First-principles data

r2SCAN predicts that a (100)-oriented surface of CrAsTe (Pca2$_{1}$) (12.6 Å thick layer) has a calculated band gap of 0.28 eV.

PBEsol gives a substitutional cadmium impurity at the palladium site in La$_{2}$Ir$_{3}$PdAl$_{4}$ (P$\bar{4}$m2) (1/4 substitution) a density of states within about 0.4 eV of the Fermi level of 0.674 states/eV per atom.

r²SCAN+rVV10 predicts that a substitutional chlorine impurity at the boron site in CrB-type NbB (1/14 substitution) has a density of states within about 0.4 eV of the Fermi level of 0.341 states/eV per atom.

r2SCAN gives In$_{4}$AgAu$_{7}$Bi$_{2}$Sb$_{2}$ (Cm) a volume of 22.5 Å³/atom.